{"formula": "gaseous MgCp(OtBu)", "case": "name: (tert-butoxo)(cyclopentadienyl)magnesium", "xc": "ωB97M-V//ωB97X-D3(BJ)", "O 2p character of the orbital vacated on vertical ionization [%]": 57, "C 2p character of the orbital vacated on vertical ionization [%]": 36, "hole-orbital RMS radius (vertical ionisation) [angstrom]": 2.3}